Simulation summary

r2SCAN+rVV10 predicts that the reaction Hf(MeCp)2Me(OMe) → Hf(MeCp)2(OMe)* + Me* (Hf(MeCp)2Me(OMe) = methoxo(methyl)bis(methylcyclopentadienyl)hafnium) at a full inhibitor layer of ethanol (bound by EtOH → C2H5O* + ½ H2; 6.7 per nm²), less one molecule per cell, on bare W(110) (1.48 nm² cell) (remark: an unconfirmed saddle; the reference layer relaxed to a lower form) has a r‡(Hf–C) for the reacting atoms of 3.34 Å and a r‡(C–W) for the reacting atoms of 3.00 Å.